{"formula": "TaMoS4", "case": "two-dimensional crystal", "xc": "DFT-PBE", "WF [eV]": 5.97}
{"formula": "ordered CdS0.25Se0.25Te0.5", "case": "two-dimensional crystal", "xc": "rev-vdW-DF2", "remark": "doubtful", "WF [eV]": 5.20}
{"formula": "V2CO2", "case": "two-dimensional crystal", "xc": "DFT-PBEsol", "WF [eV]": 6.60}
{"formula": "ReSeTe", "case": "two-dimensional crystal", "xc": "RPBE", "remark": "doubtful", "WF [eV]": 3.48}
{"formula": "ordered ZrSe1.5Te0.5", "case": "two-dimensional crystal", "xc": "vdW-DF2", "remark": "doubtful", "WF [eV]": 5.16}
{"formula": "PdBr2 (palladium dibromide)", "case": "two-dimensional crystal, on the lattice of NiBr2", "xc": "DFT-PBEsol", "WF [eV]": 5.21}
{"formula": "SnZrS2Te2", "case": "two-dimensional crystal, +1.5% biaxial strain in its plane", "xc": "WC", "remark": "doubtful", "WF [eV]": 5.10}
{"formula": "CoNbS4", "case": "sheet", "xc": "DFT-PBEsol", "WF [eV]": 5.31}
{"formula": "YCl (yttrium monochloride)", "case": "two-dimensional crystal, -1.2% biaxial strain in its plane", "xc": "DFT-PBEsol", "WF [eV]": 4.77}
{"formula": "TaNbS2Se2", "case": "sheet, -0.8% biaxial strain in its plane", "xc": "DFT-r2SCAN", "WF [eV]": 5.04}
{"formula": "MoReSe4", "case": "two-dimensional crystal", "xc": "DFT-r2SCAN", "WF [eV]": 4.48}
{"formula": "MoReS2Se2", "case": "sheet", "xc": "PBE+SOC", "remark": "doubtful", "WF [eV]": 4.71}